compound; symmetry; measured; functional; theoretical widest gap near the Fermi level [eV]; theoretical gap between filled and empty levels [eV]
Al₃B₃P₄As₂; Cm; -; HSE06; 1.141; 1.141
hexagonal zinc metatitanate; -; band gap = 3.1 eV; r2SCAN50; 8.588; 8.588